DFT results

Q: What does PBEsol on HSE06 geometries give for Cr on Al's site in wurtzite AlN (P63mc) (charge 0, spin 3/2, about Cs symmetry, nucleus: Cr with 4 N at 1.95 to 1.98 Å, part of the defect and with the most spin) (remark: transition-metal guests' couplings missed their lab check; the orbital term is left out, and may be large)?
A: The A_iso(⁵³Cr) is 19.8 MHz and the b(⁵³Cr) (hyperfine convention A∥ = a_iso + 2b) is 4.28 MHz.